DFT results

* rhombohedral Cs1 O9 P3 Zn1 (R3): r2SCAN meta-GGA average Bader volume per Cs atom 34.7 Å^3, average Bader volume per Zn atom 8.5 Å^3, average Bader volume per P atom 3.0 Å^3, average Bader volume per O atom 16.6 Å^3
* monoclinic WTe₂ (tungsten ditelluride) (C2/m): r2SCAN+rVV10 average Bader volume per W atom 16.0 Å^3, average Bader volume per Te atom 31.6 Å^3
* orthorhombic Cs1 Sc1 Te3 Zn1 (Cmcm): r2SCAN+rVV10 average Bader volume per Cs atom 38.3 Å^3, average Bader volume per Zn atom 15.8 Å^3, average Bader volume per Sc atom 11.9 Å^3, average Bader volume per Te atom 44.8 Å^3
* rhombohedral Fe3 Mg1 O8 Zn2 (R3̄m): r2SCAN+U average Bader volume per Mg atom 4.4 Å^3, average Bader volume per Zn atom 10.7 Å^3, average Bader volume per Fe atom 7.3 Å^3, average Bader volume per O atom 12.6 Å^3